PbHfGeSiO8 in P-1 / DFT-LDA / computed lowest direct band-gap energy E_dir: 1.393 eV
BiPd2Y2Sb in R3m / vdW-DF-cx / computed lowest direct band-gap energy E_dir: 0.746 eV
SnCl4 in P2/c, +0.8% biaxial strain in the (001) plane / r2SCAN+rVV10 / computed lowest direct band-gap energy E_dir: 2.915 eV
InAl2N3 in P3m1, -1% uniaxial strain along [1-100] / PBEsol+D3 / computed lowest direct band-gap energy E_dir: 0.650 eV
Zr2PbBaO6 in Pmm2 / GW (G0W0 from PBE) / computed lowest direct band-gap energy E_dir: 4.827 eV
Ba2SnPbO6 in P4/mmm / LAK (remark: doubtful: the gap is so narrow that the bands may be crossed or inverted) / computed lowest direct band-gap energy E_dir: 0.636 eV
AlIn2Sb3 in I-4m2 / HSE06@PBE / computed lowest direct band-gap energy E_dir: 0.766 eV
AlGaBN3 in Cm, at 8 GPa / DFT-LDA / computed lowest direct band-gap energy E_dir: 2.512 eV
CdZn3S2Te2 in P-4m2, -0.8% biaxial strain in the (001) plane / GGA-PBE / computed lowest direct band-gap energy E_dir: 0.734 eV
TaAlN2O in C2/m / GGA-PBEsol / computed lowest direct band-gap energy E_dir: 1.422 eV
tetragonal LaOCl in P4/nmm / HSE / computed lowest direct band-gap energy E_dir: 5.775 eV
Ti2HfO6 in I4/mmm, on the lattice of HfZr2O6 / GGA-PBE / computed lowest direct band-gap energy E_dir: 1.124 eV